First-principles data

crystal, space group, case, method, result
tetragonal SnPbK2Br6, #123, at p = 2 GPa, GGA-PBE, V/N 38.1 Å³ per atom
Cd3BeS2Se2, P3m1, -, MACE-MPA-0 (machine-learned potential), C44 15.49 GPa